Computed values

r²SCAN gives a Zn atom (bonded to 5 O; to 4 O without the defect; 3.40 Å from the defect) at interstitial H (charge -1; as a hydroxyl; nearest metals Ga at 2.4 Å, Ga at 2.5 Å, Zn at 2.8 Å, Ga at 2.8 Å and Zn at 3.3 Å) in amorphous ternary oxide containing gallium and zinc in a mole ratio of 1 to 2 (remark: such values missed their lab check; a learned potential made the glass; it may ionize in a larger cell; metals trap two of the electrons, and in HSE06 such forms are almost never as stable as charge +1; includes a lasting rearrangement of the glass) a C_Q(⁶⁷Zn) of -20.8 MHz and an asymmetry parameter η of the electric field gradient tensor of 0.87.

r²SCAN gives a Zn atom (bonded to 4 O; 3.60 Å from the defect) at an O vacancy (charge 0; the missing O was bonded to 4 Zn; nearest metals Zn at 1.3 Å, Zn at 1.7 Å, Zn at 1.8 Å, Zn at 2.9 Å and Zn at 3.5 Å) in amorphous ternary oxide containing gallium and zinc in a mole ratio of 1 to 5 (remark: such values missed their lab check; a learned potential made the glass) a C_Q(⁶⁷Zn) of 14.6 MHz and an asymmetry parameter η of the electric field gradient tensor of 0.49.

HSE06 on r2SCAN geometries gives a Zn atom (bonded to 4 O at 1.92 to 2.00 Å) (the lower in coupling of 2 such) in amorphous ternary oxide containing indium and zinc in a mole ratio of 1 to 2 (quenched, defect-free, sample ID 3) (remark: such values missed their lab check; a learned potential made the glass) a C_Q(⁶⁷Zn) of -20.8 MHz.

HSE06 on r2SCAN geometries gives a Zn atom (bonded to 4 O; 3.56 Å from the defect) at an O vacancy holding two H (charge +2; as one H on metal and a hydroxyl; the missing O was bonded to 1 In and 3 Zn; nearest metals In at 1.9 Å, Zn at 2.2 Å, Zn at 2.2 Å, Zn at 2.3 Å and In at 3.3 Å) in amorphous ternary oxide containing indium and zinc in a mole ratio of 1 to 3 (remark: such values missed their lab check; a learned potential made the glass) a C_Q(⁶⁷Zn) of 12.9 MHz.

r²SCAN gives a Zn atom (bonded to 4 O at 1.93 to 2.00 Å) in amorphous ternary oxide containing indium and zinc in a mole ratio of 1 to 5 (quenched, defect-free, sample ID 5) (remark: such values missed their lab check; a learned potential made the glass) a C_Q(⁶⁷Zn) of -16.3 MHz and an asymmetry parameter η of the electric field gradient tensor of 0.65.